DFT results

Q: What does r²SCAN give for Ni2RhCu (P4/mmm)?
A: The colour CIELAB (L*) is 88, the colour CIELAB (a*) is 1, the colour CIELAB (b*) is 4 and the colour CIELAB (C*) is 4.

Q: What does r²SCAN give for Sr3Ni2Cu4P6 (Immm)?
A: The interband ε2 (0.5 eV) is 63, the interband ε2 (0.75 eV) is 40, the interband ε2 (1 eV) is 22, the interband ε2 (1.25 eV) is 16, the interband ε2 (1.5 eV) is 11 and the interband ε2 (2 eV) is 7.0.

Task: estimate the r²SCAN result for BaMg2PtIn (I4mm).
Answer: volume 26.2 Å³ per atom

Q: What does r²SCAN give for Sr3Ir2In3 (C2/m)?
A: The interband ε2 (3 eV) is 8.9 and the interband ε2 (5 eV) is 4.6.

Task: estimate the r2SCAN+rVV10 shifted to the HSE06 gap result for RbAg2TaS4 (Ama2).
Answer: onset of direct absorption at 1 per μm 3.24 eV, computed onset above band gap 0.20 eV, onset of direct absorption at 10 per μm 3.48 eV, direct absorption at 589 nm 0.00 per μm and efficiency of an ideal solar cell 0.5 μm thick by direct absorption 2.6 %

Q: What does r2SCAN+rVV10 shifted to the HSE06 gap give for Cs2Er2HfTe6 (C2/m) (remark: 4f levels left out)?
A: The computed onset above band gap is 0.70 eV, the onset of direct absorption at 10 per μm is 2.32 eV, the direct absorption at 589 nm is 0.74 per μm and the efficiency of an ideal solar cell 0.5 μm thick by direct absorption is 12.7 %.

Q: What does r2SCAN+rVV10 give for BaLaCuTeSe2 (Cmcm)?
A: The mean Bader basin volume (Ba) is 28.4 Å³, the mean Bader basin volume (La) is 22.1 Å³, the mean Bader basin volume (Cu) is 15.8 Å³, the mean Bader basin volume (Te) is 41.2 Å³ and the mean Bader basin volume (Se) is 37.4 Å³.

Q: What does r²SCAN give for La2CuInSe5 (Cmc21)?
A: The bulk modulus is 70 GPa.